Simulation summary

| Compound | Space group | Case | Theory | Remark | Result |
|---|---|---|---|---|---|
| 2H-tungsten disulphide | - | Mn on the W site (Mn_W) | r2SCAN+rVV10 with HSE06 band edges | such peaks were too low in GaN; this method missed its lab check on levels | emission peak if radiative (hole capture at charge -1) 0.83 eV |
| a 6-layer stack of InSe in AbbA BccB AbbA BccB AbbA BccB stacking | - | sites lettered from the bottom, anions in capitals | HSE06 on r2SCAN+rVV10 geometries | not checked against measurements | mean electrostatic potential at layer 2's atoms minus layer 1's (from the bottom) 13.5 mV; mean electrostatic potential at layer 3's atoms minus layer 2's (from the bottom) 1.5 mV; mean electrostatic potential at layer 4's atoms minus layer 3's (from the bottom) -0.4 mV; mean electrostatic potential at layer 5's atoms minus layer 4's (from the bottom) -0.6 mV; mean electrostatic potential at layer 6's atoms minus layer 5's (from the bottom) -13.5 mV |
| gas-phase reaction CHCF → CCF + H | - | - | RPBE//PBE0-D3(BJ) | - | reaction enthalpy at 298 K 517.8 kJ/mol |
| Si3N4 (amorphous) | - | reaction Si-N + H2 → Si-H + H-N of one molecule with one Si-N bond, for cleavage of one 1.66 Å bond chosen for its low transition- and final-state energies, with attack on Si bound to 4 N and the leaving N bridging 2 Si at 113° | transition-state theory on r2SCAN+rVV10 | not checked against measurements; a learned potential made the glass; the attacked bond doesn't fully break; no tunnelling or back reaction | log10 of the prefactor in s⁻¹ (including the zero-point term, 900 °C) 13.5 |
| clean (111) surface of iridium | - | C atom (in C14H17Ru; bonded to C and Ru, and to 3 Ir of the surface) of reacted Ru(EtCp)2 (split into C14H17Ru (on Ir) and H (on Ir)), surface concentration Γ = 0.98 nm⁻² | r2SCAN ΔSCF on r2SCAN+rVV10 geometries | not checked against measurements; other products may be lower | core-level C 1s binding-energy shift (relative to C bonded to H, 2 C and Ru in gaseous Ru(EtCp)2, 1.43, 1.43 and 2.18 Å from its heavy neighbours, after adding the adsorbate-free surface's work function) -0.13 eV; initial-state part of the C 1s shift (relative to C bonded to H, 2 C and Ru in gaseous Ru(EtCp)2, 1.43, 1.43 and 2.18 Å from its heavy neighbours, after adding the adsorbate-free surface's work function) 2.99 eV; final-state (screening) part of the C 1s shift (relative to C bonded to H, 2 C and Ru in gaseous Ru(EtCp)2, 1.43, 1.43 and 2.18 Å from its heavy neighbours, after adding the adsorbate-free surface's work function) -3.12 eV |
| methylated amorphous SiO2 (a model of SiOCH), with 2.8 Si-CH3 and 1.4 OH per nm², carrying the product of O-H* + Ru(PhEt)(Et-chd) → O-Ru(PhEt)(Et-chd·H)* | - | reaction Ru(PhEt)(Et-chd·H)* + H2 → Ru(Et-chd·H)(H2)* + PhEt (with further changes of bonds), 10 Pa gas pressure, 1.45 nm² cell | transition-state theory on optB88-vdW//r2SCAN+rVV10 | not checked against measurements; a structure isn't fully relaxed; one patch of a glass that a learned potential made; other bonds change too; the slab may have a lower form; with estimated vibrations | Arrhenius activation energy of desorption of the gaseous product (250 °C) 0.59 eV; log10 of the rate constant of desorption of the gaseous product in s⁻¹ (250 °C) 11.2 |
| 3C-silicon carbide | F-43m, No. 216 | Ni on the Si site (Ni_Si), +2 charge state, excluding phonon scattering by free carriers | PBEsol (partly with r2SCAN force constants) + T-matrix and Boltzmann transport | the same calculation in r2SCAN missed its lab check on dopants that give free carriers; the defect's scattering is probably a little low; may not be converged in the phonon mesh; from a small supercell, whose images affect the defect strongly | threshold defect concentration (lowering the lattice thermal conductivity at 300 K by 10%) 4.3e+18 cm⁻³; threshold defect concentration (lowering the lattice thermal conductivity at 300 K by 50%) 8.3e+19 cm⁻³ |
| amorphous In-Ga-Zn oxide (In:Ga:Zn = 2:1:1) | - | H on metal at interstitial H (charge -1) | HSE06 on r2SCAN geometries | such values missed their lab check, which had only other elements; a learned potential made the glass; some sites include a lasting rearrangement of the glass; most sites probably have a lower form | size of the quadrupole coupling C_Q of ²H (mean over 27 sites) 0.061 MHz; size of the quadrupole coupling C_Q of ²H (lowest of 27 sites) 0.032 MHz; size of the quadrupole coupling C_Q of ²H (highest of 27 sites) 0.084 MHz; scatter (1σ) of the size of the quadrupole coupling C_Q of ²H (over 27 sites) 0.016 MHz; size of the quadrupole coupling C_Q of ²H (mean over the 3 sites where it's bonded to 1 In) 0.056 MHz; size of the quadrupole coupling C_Q of ²H (mean over the 5 sites where it's bonded to 2 In) 0.063 MHz |
| monoclinic zirconium dioxide | - | Mo on the Zr site (Mo_Zr), μ_tot(q = 0) = 2 μB, μ_tot(q = -1) = 3 μB | HSE06 hybrid DFT | the host also self-traps holes; such barriers missed their lab check, and real ones can be far lower | Marcus capture barrier (hole capture at charge -1) 1.24 eV |
| Cl in place of one Ti atom 2.2 Å below the TiN(100) surface | - | off-site relaxation of Cl | r2SCAN+rVV10 on rescaled rev-vdW-DF2 geometries | the same calculation in rev-vdW-DF2 missed its lab check on pure metals; metastable, as the impurity lies over 1 eV lower away from the site | substitution energy (Cl taken from gaseous HCl minus ½ H2, Ti returned to solid Ti) 9.64 eV |
| vacancy left by removing one Ir atom from the Ir/Si-terminated (010) surface of MnP-type IrSi | - | ideal bulk termination | r2SCAN + transition-state theory with r2SCAN vibrations | this method missed its lab check on pure metals' adatoms; the perfect crystal would probably distort at 0 K; a lower path may exist; this ideal face wouldn't be stable in equilibrium; the crystal distorts easily, so it may depend on the cell | log10 of the defect's own diffusion coefficient in cm²/s at 300 °C (along [100]) -12.3 |
| amorphous InGaZnO4 film surface with an areal OH density of 6.9/nm² | - | reaction O-[C3H9Si]* + MoO2Cl2 → O-MoO2Cl* + [C3H9Si]Cl at a full inhibitor layer of (dimethylamino)trimethylsilane (bound by SiMe3(NMe2) + H* → SiC3H9* + C2H7N; 3.4 per nm²), less one molecule per cell,, cell footprint 1.16 nm² | rev-vdW-DF2//r2SCAN+rVV10 | not checked against measurements; an unconfirmed saddle; one patch of a glass that a learned potential made; other bonds change too; the slab has a lower form | transition-state energy (relative to the separated reactants) 0.69 eV; activation barrier (from the adsorbed state) 1.79 eV |
| SnNiLu | Pnma, No. 62 | r2SCAN-optimized geometry with lattice parameters b < a < c | r2SCAN + Boltzmann transport with a constant mean free path | this method missed its lab check | apparent carrier density from the size of the mean Hall coefficient at 295 K 2.71 ×10²² cm⁻³; Hall mobility at 295 K per nm of mean free path 1.35 cm²/(V s) |
| Cu | Fm-3m | Co on Cu's site at the coherent twin boundary on (111) | r2SCAN meta-GGA | not checked against measurements; an electronic state is unsure | segregation energy (on the site nearest the fault plane, negative if bound) 0.111 eV; segregation energy (on the lowest site near the fault, negative if bound) 0.000 eV |
| Ru(0001)-(2×2) with 0.25 ML of O in hcp sites | - | O atom (bonded to C and Hf; one of 2 alike) of intact adsorbed Hf(OMe)4, surface concentration Γ = 0.99 nm⁻² | RPBE ΔSCF on r2SCAN+rVV10 geometries | not checked against measurements | core-level O 1s binding-energy shift (relative to O bonded to C and Hf in gaseous Hf(OMe)4, after adding the adsorbate-free surface's work function) -0.67 eV |
| bare Mo(110) | - | N atom (bonded to 3 Mo of the surface) of adsorbed atomic N, coverage 0.89 per nm² | PBEsol ΔSCF on r2SCAN+rVV10 geometries | not checked against measurements | core-level N 1s binding-energy shift (relative to N bonded to 3 H in gaseous NH3, after adding the adsorbate-free surface's work function) -4.12 eV |
| interstitial H in amorphous In-Ga-Zn-O with an In:Ga:Zn atomic ratio of 1:3:2 | - | number of atoms: 168, sample index: 6 | r2SCAN meta-GGA | a learned potential made the glass; not checked against measurements; the RPA puts such levels lower in energy | transition level below conduction band (+1/-1, between each charge's most stable site, counting only the hydride at -1) -0.64 eV; transition level below conduction band (+1/-1, between each charge's most stable site) -0.56 eV |
| amorphous HfO2 slab bearing 6.7 F atoms per nm² of surface | - | band of the Hf-F stretch of F bonded to Hf (mixed with the antisymmetric Hf-O stretch of O bonded to three Hf; one mode per cell), cell covering 1.2 square nanometres | DFT (PBEsol) | not checked against measurements; one small patch, and a learned potential made the glass | infrared intensity (per cell, field normal to the surface) 140 km/mol |
| Cu3SbSe4 | I-42m | r2SCAN structure | HSE06 + Boltzmann transport with a constant mean free path | the same calculation in r2SCAN missed its lab check; its Fermi surface is small, so slight doping could change this greatly | ordinary weak-field Hall coefficient at 295 K (negative if electron-like) (field along a) -12.2 ×10⁻¹⁰ m³/C; ordinary weak-field Hall coefficient at 295 K (negative if electron-like) (field along c) -126 ×10⁻¹⁰ m³/C; ordinary weak-field Hall coefficient at 295 K (negative if electron-like) (averaged over directions) -50.3 ×10⁻¹⁰ m³/C |
| boron nitride | F-43m, No. 216 | As on the B site (As_B), charge state +1, 1 unpaired electron, free-carrier scattering neglected, defect concentration 1 × 10²⁰ cm⁻³ | HSE06 (partly with r2SCAN force constants) + T-matrix and Boltzmann transport | the same calculation in r2SCAN missed its lab check on dopants that give free carriers; the defect's scattering is probably a little low; leaves out scattering by the defect's spin or reorientation; from a small supercell, whose images affect the defect strongly | lattice thermal conductivity at 300 K (with only the defect's force-constant change) 514 W/(m K) |
| the gas-phase reaction ZnI2 + H2O → ZnI(OH) + HI | - | - | ωB97M-V | not checked against measurements; the saddle lies below the separated products; the barrier from the reactants' complex may be much higher | activation enthalpy at 298 K (one step, from separated reactants) 88.6 kJ/mol; Gibbs energy of activation at 298 K and 1 bar (one step, from separated reactants) 123 kJ/mol; Gibbs energy of activation at 500 K and 1 bar (one step, from separated reactants) 147 kJ/mol; Gibbs energy of activation at 700 K and 1 bar (one step, from separated reactants) 171 kJ/mol; activation entropy at 298 K and 1 bar (one step, from separated reactants) -116 J/(mol K) |
| substitutional nitrogen impurity (N_O) in amorphous In-Ga-Zn-O of composition In:Ga:Zn = 3:1:1 | - | O site originally coordinated by Zn (1.92 Å) and two In (2.06 and 2.08 Å) | HSE06 (relaxed in HSE06) | a learned potential made the glass; not checked against measurements, and a related check on crystals missed; the RPA puts such levels lower in energy; one site in one model | transition level below conduction band (+1/-1) 0.68 eV |
| clean (111) surface of rhodium | - | W atom (in C4O4W; bonded to 4 C, and to 3 Rh of the surface) of reacted W(CO)6 (split into C4O4W (on Rh) and 2 × CO (on Rh)), surface concentration Γ = 1.01 nm⁻² | r2SCAN ΔSCF on r2SCAN+rVV10 geometries | its lab check passed, but had no case like this; its calibration, in a metal, may not carry over; other products may be lower; less sure for a transition metal in a compound | core-level W 4f7/2 binding energy (from the Fermi level, calibrated to one measured line) 30.92 eV |
| amorphous In-Ga-Zn-O (In:Ga:Zn = 2:2:1) | - | O atom (bonded to 1 In and 2 Ga at 1.85 to 2.05 Å), defect-free, melt-quenched sample 8 | LAK on r2SCAN geometries | such values missed their lab check; a learned potential made the glass | quadrupole coupling C_Q of ¹⁷O 4.37 MHz |
| adsorbed CH2NCC on Ni/Si-terminated NiSi(111) | - | - | rev-vdW-DF2 | - | shortest bond from adsorbate C to surface Si 1.88 Å; shortest bond from adsorbate C to surface Ni 1.99 Å; shortest bond from adsorbate N to surface Si 1.85 Å; C-C bond length within the adsorbate 1.43 Å; longest C-N bond length within the adsorbate 1.43 Å; C-H bond length within the adsorbate 1.10 Å |
| amorphous In-Ga oxide (In:Ga = 3:1) | - | Ga atom (bonded to 4 O; 3.69 Å from the defect) at interstitial H (charge -1; as a hydroxyl; nearest metals In at 2.7 Å, In at 2.7 Å, In at 2.7 Å, Ga at 2.8 Å and In at 3.2 Å) | LAK on r2SCAN geometries | such values missed their lab check; a learned potential made the glass; metals trap two of the electrons, and in HSE06 such forms are almost never as stable as charge +1; includes a lasting rearrangement of the glass | quadrupole coupling C_Q of ⁷¹Ga 11.6 MHz |
| Zn + Ta system (two neutral atoms in free space) | - | head-on impact, CM-frame energies, lowest electronic state obtained | scalar-relativistic MP2 | not checked against measurements; lacks spin-orbit coupling, which matters here | distance of closest approach (at 1 eV) 2.142 Å; distance of closest approach (at 3 eV) 1.931 Å; distance of closest approach (at 10 eV) 1.640 Å; distance of closest approach (at 30 eV) 1.367 Å; distance of closest approach (at 100 eV) 1.095 Å |
| zinc(II) oxide | P6_3mc, No. 186 | magnesium on a zinc site at an I1-type (0001) stacking fault, charge state 0 | HSE06 on r2SCAN geometries | not checked against measurements | segregation energy (on the site nearest the fault plane, negative if bound) 0.006 eV; segregation energy (on the lowest site near the fault, negative if bound) 0.000 eV |
| amorphous SiOCN with 11% H (modelled as Si40O40N18C10H14) | - | one CH4 molecule, at one cell's bottleneck, in a ring of 11 Si, 2 C, 2 N and 7 O atoms, centred 2.29 Å from the nearest atom of the undisturbed glass, closest contact H to H 1.88 Å | rev-vdW-DF2 on r2SCAN+rVV10 geometries | not checked against measurements; the glass is a bond-switching model | barrier to permeation (highest point of the easiest path through the glass, relative to the free gas) 0.50 eV; barrier to diffusion (highest point of the easiest path through the glass, relative to the lowest site) 0.85 eV |
| V_O + F near the interface of a-Al2O3 on a-In3GaZn2O8 | - | in the amorphous In3GaZn2O8, 2.6 Å away from interface 1 | HSE06 hybrid DFT | one site in one model; the defect moves or rebonds away from this site; a lower structure may be missing; not checked against measurements | binding energy (positive if bound) relative to a free F atom (Fermi level at the VBM of amorphous In3GaZn2O8) 2.96 eV; binding energy (positive if bound) relative to a free F atom (Fermi level at mid-gap of amorphous In3GaZn2O8) 4.09 eV |
| a-In2O3 | - | O atom (bonded to 4 In; 3.15 Å from the defect) at an O vacancy holding two H (charge 0; as two H on metals; the missing O was bonded to 4 In; nearest metals In at 2.0 Å, In at 2.1 Å, In at 2.9 Å, In at 3.2 Å and In at 3.6 Å) | HSE06 on r2SCAN geometries | such values missed their lab check; a learned potential made the glass; the structure isn't a minimum in HSE06 | quadrupole coupling C_Q of ¹⁷O -1.53 MHz |
| reaction HF + SiCl2(OH)2 → HCl + SiFCl(OH)2 in aqueous solution | - | un-ionized molecules at 1 M in pure water, without explicit solvation | r2SCAN-D4/SMD//B3LYP-D4 | checked against only a few measurements; the continuum hydrates HF too weakly | Gibbs energy of reaction at 25 °C -46.5 kJ/mol |